When the gas-phase abstraction Mo(PhMe)2 + H → Mo(cyclo[C(CH2)CHCHCHCHCH])(PhMe) + H2 is calculated with ωB97X-D3(BJ), the activation entropy at 298 K and 1 bar (from separated reactants, doublet path) is -85.2 J/(mol K) and the zero-point contribution to the activation enthalpy (from separated reactants, doublet path) is -6.5 kJ/mol.

We ran rev-vdW-DF2 on solid Sn(C7H5O2)2(Me)2 (C7H5O2 has SMILES O=c1cccccc1[O-]) (molecular crystal, SG P21/c, 4 f.u./primitive cell) (remark: this method missed its lab check on differences between like compounds; probably too high, as the crystal has no thermal expansion or disorder) and found that its sublimation entropy at 298 K and 1 bar is 245 J/(mol K).

We ran harmonic transition-state theory on r²SCAN+rVV10//rev-vdW-DF2 on the reaction Ni(iPr-amd)2* → Ni(CH3CH(CH3)NC(CH2)NCH(CH3)CH3)(iPr-amd)* + H* on Ni/Si-terminated NiSi(111) precovered with 3.9 CH3 per nm² (1.54 nm² cell, iPr-amd: N,N'-diisopropylacetamidinate) (remark: the same calculation in rev-vdW-DF2 missed its lab check on clean surfaces' barriers; the surface itself rearranges; the layer rearranges into a higher form than its reference, and a lower one may exist; may be too fast, as any rise to the separated fragments isn't counted) and found that its log10 of the reaction probability per collision from the gas (300 °C, if the layer doesn't block it) is -11.6.

We ran PBEsol on HSE06 geometries on F replacing O adjacent to F replacing O in C-type Y2O3 (charge +1, spin 1/2, about C1 symmetry, nucleus: Y with 5 O at 2.21 to 2.35 Å and 1 F at 2.49 Å, 4.07 Å from the atom with the most spin, mean of 2 alike) (remark: hardly checked against measurements for such a metal; this charge is never the stable one; the orbital term is left out, and may be large; the isotropic part lacks core polarization) and found that its isotropic ⁸⁹Y hyperfine coupling a is -32.4 MHz and its axial ⁸⁹Y hyperfine coupling b (A∥ = a + 2b) is -2.88 MHz.

When As on Ge's site next to P on Ge's site in diamond-cubic Ge (Fd-3m) (net spin 0 μB at charge +2 and 1 μB at charge +1) is calculated with DD-r²SCAN (remark: the pair isn't bound at some charges; such values missed their lab check), the relaxation energy (charge +2, from the geometry of charge +1) is 0.30 eV, the Huang Rhys factor (charge +2, from the geometry of charge +1) is 16, the effective phonon energy (charge +2, along the +2/+1 configuration coordinate) is 19 meV and the effective phonon energy (charge +1, along the +2/+1 configuration coordinate) is 15 meV.

We ran PBEsol ΔSCF on r²SCAN geometries on B replacing Si adjacent to F replacing O in hafnon (HfSiO4) (charge 0, atom: B with 3 O at 1.39 to 1.40 Å, part of the defect) (remark: such values missed their lab check, which had only other elements) and found that its core-level B 1s binding-energy shift (relative to B on Si's site at charge -1) is 0.36 eV.

We ran DD-r²SCAN on Ge on Zr's site next to Si on Zr's site in monoclinic ZrO2 (P21/c) (in its lowest form at each charge) (remark: the supercell may bias an open shell's anisotropy; not checked against measurements) and found that its lowest principal value of the elastic dipole (positive if it expands the crystal) (charge +1, Fermi level at the valence band top) is -13.5 eV, its middle principal value of the elastic dipole (positive if it expands the crystal) (charge +1, Fermi level at the valence band top) is -9.2 eV and its highest principal value of the elastic dipole (positive if it expands the crystal) (charge +1, Fermi level at the valence band top) is 1.8 eV.

When W replacing Al in α-Al2O3 (R-3c) (total magnetic moment 3 μB for q = 0 and 2 μB for q = -1) is calculated with HISS (remark: a lower electronic state was found; a lower state was found; such values missed their lab check), the emission width at 0 K (hole capture at charge -1) is 0.72 eV.

We ran r²SCAN on an O atom (bonded to 2 In and 2 Ga; 3.24 Å from the defect) at an O vacancy (charge 0; the missing O was bonded to 1 In, 1 Ga and 1 Zn; nearest metals Ga at 1.6 Å, Zn at 1.6 Å, In at 1.9 Å, Ga at 3.5 Å and Ga at 3.6 Å) in amorphous InGaZnO4 (cooled at 3 K/ps) (remark: such values missed their lab check; a learned potential made the glass) and found that its quadrupole coupling C_Q of ¹⁷O is -2.04 MHz and its field-gradient asymmetry η is 0.71.

When the elementary step MoBr4(ads) + SiI3(ads) → MoBr3(ads) + SiBrI3(ads) on Mo/Si-terminated tetragonal MoSi2(110) is calculated with harmonic transition-state theory on rev-vdW-DF2 (remark: this method missed its lab check on barriers), the log10 of the forward rate constant in s⁻¹ (200 °C, per site at unit coverages) is 0.5, the log10 of the forward rate constant in s⁻¹ (300 °C, per site at unit coverages) is 2.7, the log10 of the forward rate constant in s⁻¹ (400 °C, per site at unit coverages) is 4.2 and the log10 of the backward rate constant in s⁻¹ (300 °C, per site at unit coverages) is 11.4.

When a Ga atom (in GaHO; bonded to O, and to 3 O of the surface) of the adsorbed product of the step O-H* + O-Ga(OH)2* → (O)2Ga(OH)* + H2O (earlier: GaMe3 binds at O-H and loses Me as CH4, then H2O replaces the grafted group's Me with OH, releasing CH4 (twice)) on hydroxylated monoclinic HfO2(-111), with 2.3 terminal OH and 2.3 bridging OH per nm² (coverage 0.76 per nm²) is calculated with r²SCAN on r²SCAN+rVV10 geometries (remark: the product may have lower forms), the Bader charge of Ga (ground state) is 1.81 e, the Bader charge of Ga (with the core hole, counting its charge) is 2.18 e and the adsorbate's gain of Bader electrons with the core hole (which overstates the charge transfer) is 0.53.

We ran r²SCAN molecular dynamics on the recoil ejection of H from the surface of (100) face of Si0.5Ge0.5, 2×1 reconstructed and covered with one hydrogen per dimer atom, after gaining 3.3 HCl units per square nanometer (H bonded to 1 surface Ge atom and 2.10 Å lower than the highest atom, initial velocity along the outward normal, 1.22 nm² supercell, T = 0 K) (remark: not checked against measurements; from the kinematics of one elastic head-on hit from behind, so not a sputtering threshold) and found that its minimum He ion energy to give the threshold recoil is 5.06 eV, its minimum Ne ion energy to give the threshold recoil is 17.9 eV, its minimum Ar ion energy to give the threshold recoil is 33.8 eV, its minimum Kr ion energy to give the threshold recoil is 69.2 eV, its minimum Xe ion energy to give the threshold recoil is 107 eV and its minimum electron energy to give the threshold recoil is 1.49 keV.